DFT results

- net deposition reaction WCl6 (g) + 3⁄2 CH3OH (g) -> W (s) + 3⁄2 CO (g) + 6 HCl (g): optB88-vdW//rev-vdW-DF2 (remark: this method missed its lab check, putting depositions too far uphill) electronic energy change of the reaction, ΔE 3.90 eV, free energy change of the reaction at 200 °C, 1 bar of each gas -0.10 eV, free energy change of the reaction at 300 °C, 1 bar of each gas -0.80 eV, free energy change of the reaction at 400 °C, 1 bar of each gas -1.50 eV
- overall deposition reaction Rh(CH2CHCH2)3(g) + 3/2 CH3OH(g) → Rh(s) + 3 CH3CHCH2(g) + 3/2 HCHO(g): rev-vdW-DF2 (remark: this method missed its lab check, putting depositions too far uphill) electronic energy change of the reaction, ΔE -0.20 eV, free energy change of the reaction at 200 °C, 1 bar of each gas -2.13 eV, free energy change of the reaction at 300 °C, 1 bar of each gas -2.49 eV, free energy change of the reaction at 400 °C, 1 bar of each gas -2.85 eV
- reaction Ni(Me-amd)2(g) + 7 CH3CH2OH(g) → Ni(s) + 7 CH2CHOH(g) + 2 N2(g) + 8 CH4(g), Me-amd: N,N'-dimethylacetamidinate: rev-vdW-DF2 (remark: this method missed its lab check, putting depositions too far uphill) electronic energy change of the reaction, ΔE 1.92 eV, free energy change of the reaction at 200 °C, 1 bar of each gas -5.05 eV, free energy change of the reaction at 300 °C, 1 bar of each gas -6.30 eV, free energy change of the reaction at 400 °C, 1 bar of each gas -7.54 eV
- reaction 3 AlH3(N(CH3)3)(g) + IrF6(g) → Ir(s) + 3 AlHF2(g) + 3 N(CH3)3(g) + 3 H2(g): r²SCAN+rVV10//rev-vdW-DF2 (remark: this method missed its lab check, putting depositions too far uphill) electronic energy change of the reaction, ΔE -12.32 eV, free energy change of the reaction at 200 °C, 1 bar of each gas -15.99 eV, free energy change of the reaction at 300 °C, 1 bar of each gas -16.69 eV, free energy change of the reaction at 400 °C, 1 bar of each gas -17.39 eV
- reaction Ru(cymene)(tmm)(g) + 14 HCHO(g) → Ru(s) + 7 C2H2(g) + 14 CO(g) + 17 H2(g), cymene: p-cymene, tmm: trimethylenemethane: rev-vdW-DF2 (remark: this method missed its lab check, putting depositions too far uphill) electronic energy change of the reaction, ΔE 22.96 eV, free energy change of the reaction at 200 °C, 1 bar of each gas 4.26 eV, free energy change of the reaction at 300 °C, 1 bar of each gas 1.13 eV, free energy change of the reaction at 400 °C, 1 bar of each gas -2.05 eV
- reaction Cu(hfac)(vtms)(g) + 4 O2(g) + 5/3 NH3(g) → Cu(s) + vtms(g) + 5 CO2(g) + 5/6 N2(g) + 6 HF(g), hfac: hexafluoroacetylacetonate, vtms: vinyltrimethylsilane, SiC5H12: r²SCAN+rVV10//rev-vdW-DF2 (remark: this method missed its lab check, putting depositions too far uphill) electronic energy change of the reaction, ΔE -17.15 eV, free energy change of the reaction at 200 °C, 1 bar of each gas -21.67 eV, free energy change of the reaction at 300 °C, 1 bar of each gas -22.56 eV, free energy change of the reaction at 400 °C, 1 bar of each gas -23.45 eV
- reaction Ti(C6H6)2(g) + 2 SiH3Cl(g) → TiSi2(s) + 2 C6H6(g) + 2 H2(g) + 2 HCl(g): RPBE//rev-vdW-DF2 (remark: this method missed its lab check, putting depositions too far uphill) electronic energy change of the reaction, ΔE -0.65 eV, free energy change of the reaction at 200 °C, 1 bar of each gas -2.35 eV, free energy change of the reaction at 300 °C, 1 bar of each gas -2.68 eV, free energy change of the reaction at 400 °C, 1 bar of each gas -3.02 eV
- reaction 5/2 Zr(CH3)2Cp2(g) + Si2Cl6(g) + 10 H2(g) → ZrSi2(s) + 3/2 ZrCl4(g) + 15 C2H4(g): rev-vdW-DF2 (remark: this method missed its lab check, putting depositions too far uphill) electronic energy change of the reaction, ΔE 2.15 eV, free energy change of the reaction at 200 °C, 1 bar of each gas -0.58 eV, free energy change of the reaction at 300 °C, 1 bar of each gas -1.40 eV, free energy change of the reaction at 400 °C, 1 bar of each gas -2.16 eV
- reaction Pt(CH2CHCH2)2(g) + 2 CH3CH2I(g) + H2(g) → Pt(s) + 5 C2H4(g) + 2 HI(g): r²SCAN+rVV10//rev-vdW-DF2 (remark: this method missed its lab check, putting depositions too far uphill) electronic energy change of the reaction, ΔE 1.94 eV, free energy change of the reaction at 200 °C, 1 bar of each gas -0.58 eV, free energy change of the reaction at 300 °C, 1 bar of each gas -1.04 eV, free energy change of the reaction at 400 °C, 1 bar of each gas -1.50 eV
- reaction MoO2(acac)2(g) + 6 SiH4(g) → Mo(s) + 2 CH2CCHCCH(g) + 6 SiO(g) + 15 H2(g), acac: acetylacetonate: r²SCAN+rVV10//rev-vdW-DF2 (remark: this method missed its lab check, putting depositions too far uphill) electronic energy change of the reaction, ΔE 19.42 eV, free energy change of the reaction at 200 °C, 1 bar of each gas 7.40 eV, free energy change of the reaction at 300 °C, 1 bar of each gas 5.22 eV, free energy change of the reaction at 400 °C, 1 bar of each gas 3.02 eV
- the reaction 1/2 [ScI3]2(g) + 6 SiH2I2(g) → ScSi(s) + 5 SiHI3(g) + 7/2 H2(g): RPBE//rev-vdW-DF2 (remark: this method missed its lab check, putting depositions too far uphill) electronic energy change of the reaction, ΔE 1.53 eV, free energy change of the reaction at 200 °C, 1 bar of each gas 0.68 eV, free energy change of the reaction at 300 °C, 1 bar of each gas 0.53 eV, free energy change of the reaction at 400 °C, 1 bar of each gas 0.36 eV
- reaction TaBr5(g) + 9/2 SiH2Cl2(g) → TaSi2(s) + 5/2 SiBr2(g) + 9 HCl(g): r²SCAN+rVV10//rev-vdW-DF2 (remark: this method missed its lab check, putting depositions too far uphill) electronic energy change of the reaction, ΔE 9.97 eV, free energy change of the reaction at 200 °C, 1 bar of each gas 5.88 eV, free energy change of the reaction at 300 °C, 1 bar of each gas 5.09 eV, free energy change of the reaction at 400 °C, 1 bar of each gas 4.29 eV
- the reaction HfI4(g) + 2 Si2H6(g) → HfSi2(s) + 2 SiI2(g) + 6 H2(g): rev-vdW-DF2 (remark: this method missed its lab check, putting depositions too far uphill) electronic energy change of the reaction, ΔE 2.44 eV, free energy change of the reaction at 200 °C, 1 bar of each gas -0.53 eV, free energy change of the reaction at 300 °C, 1 bar of each gas -1.09 eV, free energy change of the reaction at 400 °C, 1 bar of each gas -1.65 eV
- reaction Co(iPr-amd)2(g) + 2 SiH4(g) → CoSi2(s) + 2 CH3CH(CH3)NCCH2(g) + 2 CH3CN(g) + C2H4(g) + 7 H2(g), iPr-amd: N,N'-diisopropylacetamidinate: RPBE//rev-vdW-DF2 (remark: this method missed its lab check, putting depositions too far uphill) electronic energy change of the reaction, ΔE 3.27 eV, free energy change of the reaction at 200 °C, 1 bar of each gas -4.12 eV, free energy change of the reaction at 300 °C, 1 bar of each gas -5.42 eV, free energy change of the reaction at 400 °C, 1 bar of each gas -6.73 eV
- reaction Co(tmeda)Cl2(g) + 2/7 (CH3)2NNH2(g) → Co(s) + 6/7 tmeda(g) + 1/7 CH3N(CH3)CHCHN(CH3)CH3(g) + 4/7 HCN(g) + 2 HCl(g), tmeda: tetramethylethylenediamine: optB88-vdW//rev-vdW-DF2 (remark: this method missed its lab check, putting depositions too far uphill) electronic energy change of the reaction, ΔE 1.84 eV, free energy change of the reaction at 200 °C, 1 bar of each gas -0.04 eV, free energy change of the reaction at 300 °C, 1 bar of each gas -0.36 eV, free energy change of the reaction at 400 °C, 1 bar of each gas -0.68 eV
- reaction Hf(N(CH3)2)4(g) + SiH4(g) → HfSi(s) + 4 CH3NCH2(g) + 4 H2(g): RPBE//rev-vdW-DF2 (remark: this method missed its lab check, putting depositions too far uphill) electronic energy change of the reaction, ΔE 4.18 eV, free energy change of the reaction at 200 °C, 1 bar of each gas -0.33 eV, free energy change of the reaction at 300 °C, 1 bar of each gas -1.11 eV, free energy change of the reaction at 400 °C, 1 bar of each gas -1.91 eV